First-principles data

We ran r2SCAN meta-GGA on RbNaTlBi (R3m) and found that its average volume per atom is 39.0 Å³/atom.
When TiV5Mn4 (P4/mmm) is calculated with HSE06 hybrid DFT (remark: doubtful: it includes the strain energy of another functional's geometry), the E_form is 0.36 eV atom⁻¹.
We ran HSE06 hybrid DFT on the (110) surface of Al2CS (I-42d) (10.6 Å film) and found that its calculated band-gap energy is 2.19 eV.
When La2Ir2Au (P2/m) is calculated with r2SCAN meta-GGA, the Debye temperature (elastic) is 152.7 K.
When a (001)-oriented surface of trirutile WV2O6 (t_film = 12.9 Å) is calculated with r2SCAN meta-GGA, the average DOS within approximately ±0.2 eV of the Fermi level is 0.313 states/eV per atom, the spin polarisation of the electronic states near the Fermi level is 71.87 % and the maximum local spin moment is 1.637 μB.
When ScCuSSe (C2/m) is calculated with DFT (PBEsol), the hole eff. mass (directional harmonic avg.) is 0.312 m_0, the G_VRH is 34.47 GPa, the modulus of elasticity (Hill average) is 88.83 GPa, the polycrystalline Poisson's ratio ν (Hill average) is 0.289 and the polycrystalline longitudinal elastic wave velocity vl is 4.895 km s⁻¹.
We ran rev-vdW-DF2 on the (100) surface of BeCd2SeTe2 (I-4m2) (4.2 Å film) and found that its conduction band minimum below the vacuum level is 3.75 eV.
We ran PET-MAD-S 1.6 (machine-learned potential) on ScCu5 (F-43m) and found that its G_VRH is 54.04 GPa, its modulus of elasticity (Hill average) is 140.0 GPa, its C11 is 171.7 GPa, its C12 is 85.06 GPa, its C44 is 62.65 GPa and its polycrystalline Poisson's ratio ν (Hill average) is 0.295.
When Sr4NiS6 (R-3c) is calculated with PET-OMat-S (machine-learned potential), the E_form is -1.50 eV atom⁻¹.
When V_O× (site 1 of 4) in SiO2 (Pmma) (36-atom simulation cell, Si-rich chemical potentials) is calculated with AM05 (remark: doubtful: it includes the strain energy of another functional's geometry), the ΔEf is 1.33 eV.
When a (11-20)-oriented surface of ordered TaW0.5Mo0.5C2 (P3m1) (t_film = 7.4 Å) is calculated with HSE06 hybrid DFT, the calculated band-gap energy is 0.00 eV.
We ran HISS on V_Nb× in ordered Ta0.6Nb0.4N (P-6m2) (simulation box of 40 atoms) and found that its average DOS within approximately ±0.4 eV of the Fermi level is 0.121 states/eV per atom.
We ran HISS on a (110)-oriented surface of Rb2RhCo2S4 (Fmmm) (t_film = 7.4 Å) and found that its calculated band-gap energy is 0.86 eV.
When the (11-20) surface of YHf2N3 (P-3m1) (4.9 Å film) is calculated with PET-OMAD-S (machine-learned potential), the surface energy γ is 2.81 J m-2.
When V substituting for Hg in HgTe (P3221) (1 in 12) is calculated with r2SCAN meta-GGA, the net μ_spin per cell is 3 μB and the maximum local spin moment is 2.698 μB.
When a neutral C interstitial in MgAg8Sn2 (P-1) (33-atom cell, from the pure elements) is calculated with DFT (PBEsol), the ΔEf is 3.58 eV.
We ran B3PW91 on Ba4Ta2O9 (P6_3/m) and found that its calculated largest gap near EF is 5.952 eV and its calculated ε(lowest unoccupied) − ε(highest occupied) is 5.952 eV.
We ran PET-OMat-S (machine-learned potential) on a (010)-oriented surface of Cu2GeS3 (Imm2) (t_film = 5.5 Å) and found that its surface energy γ is 0.30 J m-2.
We ran PBEsol+SOC on rock salt NbC (Fm-3m) and found that its average DOS within approximately ±0.4 eV of the Fermi level is 0.364 states/eV per atom.
We ran r2SCAN meta-GGA on Ni_i× in NiCo2Te4 (I4_1/amd) (simulation box of 28 atoms) and found that its largest host-atom relaxation distance is 0.170 Å.
We ran DFT (PBEsol) on a thin (010)-oriented layer of MnIr5 (t ≈ 11 Å, outermost Ir atoms replaced with Rh) and found that its calculated band-gap energy is 0.00 eV.
When Bi2Sb4Se3Te6 (Cm) is calculated with PET-MAD-S 1.6+D3(BJ) (machine-learned potential), the average volume per atom is 31.5 Å³/atom.
We ran r2SCAN+SOC on a (100)-oriented surface of CdSe (Pmmn) (t_film = 6.5 Å) (remark: doubtful: it includes the strain energy of another functional's geometry) and found that its surface energy γ is 0.35 J m-2.
We ran HISS on the (110) surface of BaPtPdAl2 (Cmme) (8.9 Å film) and found that its E_vac − EF is 3.22 eV.